Simulation summary

Formula & Symmetry & Case & Theory & Remark & Surface energy [J m⁻²] \\
\hline
SnCu$_{2}$P$_{2}$ & P$\bar{3}$m1 & (11$\bar{2}$0) surface, 3.8 Å film & SevenNet-0 (machine-learned potential) & - & 0.50 \\
LaCuIn2 & Cmcm & (110) surface, 8.3 Å film & PET-OMat-S (machine-learned potential) & - & 0.88 \\
GaNiZr & P$\bar{6}$2m & (10$\bar{1}$0) surface, 5.9 Å film & PET-MAD-S 1.6 (machine-learned potential) & - & 2.29 \\
Ti$_{3}$Sc & Pmmn & (001) surface, 10.4 Å film & DFT-PBEsol & - & 1.72 \\
Al$_{2}$RhIr & Fm$\bar{3}$m & (110) surface, 4.2 Å film & DFT-r2SCAN & - & 2.26 \\
Pt$_{2}$HfMgSr & I$\bar{4}$m2 & (100) surface, 4.3 Å film & DFT (LDA) & doubtful: it includes the strain energy of another functional's geometry & 1.43 \\
B19 PtTi & Pmma & (110) surface, 8.2 Å film & MS0 & doubtful: it includes the strain energy of another functional's geometry & 2.21 \\
WNiP$_{2}$ & P6$_{3}$/mmc & (10$\bar{1}$0) surface, 5.7 Å film & DFT-HSE06 & doubtful: it includes the strain energy of another functional's geometry & 1.97 \\
RhCoLa$_{2}$O$_{6}$ & R$\bar{3}$ & (11$\bar{2}$0) surface, 8.4 Å film & DFT-HSE06 & doubtful: it includes the strain energy of another functional's geometry & 0.89 \\
Mg4In3 & P63/m & (0001) surface, 10.6 Å film & HISS & doubtful: it includes the strain energy of another functional's geometry & 0.40 \\
BaTeS$_{3}$ & Pnma & (001) surface, 11.0 Å film & r²SCAN+SOC & doubtful: it includes the strain energy of another functional's geometry & 0.29 \\
Cs$_2$SiZn & Cmcm & (010) surface plane, 19.4 Å thick & DFT-PBEsol & - & 0.38 \\
Zr$_{2}$N$_{2}$O & I4/mmm & (100) surface, 10.0 Å film & DFT-r2SCAN & - & 1.14 \\
barium titanate & C2/c & (110) surface, 15.1 Å film & SevenNet-0 (machine-learned potential) & - & 0.40 \\
Al$_{2}$Pt$_{3}$Sc & P6$_{3}$/mmc & (10$\bar{1}$0) surface, 3.7 Å film & DFT (LDA) & doubtful: it includes the strain energy of another functional's geometry & 2.29 \\
MgZnIn & P-6m2 & (11-20) surface, 9.3 Å film & PET-OMat-S (machine-learned potential) & - & 0.50 \\
Ti4SiBi2 & I4/mcm & (101) surface, 8.9 Å film & MACE-MPA-0 (machine-learned potential) & - & 1.33 \\
GaInPd$_{2}$ & P4/mmm & (110) surface, 10.9 Å film & DFT-PBEsol & - & 0.98 \\
Mo$_{3}$Nb$_{2}$Ti & Amm2 & (010) surface, 4.6 Å film & r²SCAN+D3(BJ) & - & 2.99 \\
ZnZrHfMg & P4mm & (110) surface, 10.9 Å film & r²SCAN+SOC & - & 1.55 \\
Bi$_{2}$La$_{4}$AsN$_{2}$ & C2/m & (010) surface, 6.2 Å film & PET-OMat-S (machine-learned potential) & - & 0.63 \\
CsRbAuCl & R3m & (11-20) surface, 9.6 Å film & DFT-r2SCAN & - & 0.21 \\
PdBaSi$_{3}$ & I4mm & (100) surface, 6.6 Å film & MACE-MPA-0 (machine-learned potential) & - & 0.70 \\
YHf5N6 & C2/m & (010) surface, 9.6 Å film & HSEsol & doubtful: it includes the strain energy of another functional's geometry & 3.42 \\